Calculated properties

crystal & case & functional & remark & result \\
\hline
reaction Rh(C2H4)2(acac)* → Rh(CH3C(O)CHC(CH2)O)(C2H4)2* + H* on Rh(111) precovered with 11.4 Al per nm² & 1.57 nm² cell, acac: acetylacetonate & harmonic transition-state theory on RPBE//rev-vdW-DF2 & the surface itself rearranges; it may split as it lands; the layer has a lower arrangement that the search missed; the barrier may be far too high, as the path may not begin at the reactant's lowest pose; the search may have missed a lower arrangement of the layer; may be too fast, as any rise to the separated fragments isn't counted & log10 of the rate constant of the forward reaction in s⁻¹ at 200 °C -4.4; log10 of the rate constant of the forward reaction in s⁻¹ at 300 °C -1.2; log10 of the rate constant of the forward reaction in s⁻¹ at 400 °C 1.1 \\
the reaction H2O2* → OOH* + H* on Ir(111) precovered with 7.8 Cl per nm² & 1.03 nm² cell & harmonic transition-state theory on rev-vdW-DF2 & this method missed its lab check on clean surfaces' barriers; the layer rearranges into a higher form than its reference, and a lower one may exist; the search may have missed a lower arrangement of the layer; may be too fast, as any rise to the separated fragments isn't counted; a reactant or product has no intact minimum & log10 of the rate constant of the forward reaction in s⁻¹ at 200 °C 4.1; log10 of the rate constant of the forward reaction in s⁻¹ at 300 °C 5.7; log10 of the rate constant of the forward reaction in s⁻¹ at 400 °C 6.8; common logarithm of the reaction probability per surface collision from the gas phase at 300 °C, layer blocking not included -6.5 \\